1. MgZn₅S₃Te₃ in P3m1, neutral Zn-on-Te antisite defect (site 3 of 3), 36-atom cell, from the pure elements: PET-OMat-S (machine-learned potential) E_form 2.88 eV
2. delafossite silver indium oxide in R3̄m, Hf-for-In substitution, 1 in 7: HSE06 computed largest energy gap near the Fermi level 1.602 eV, computed E_gap (HOMO-LUMO) 0.000 eV; vs observed: undoped AgInO2 (R-3m): band gap 2.0 eV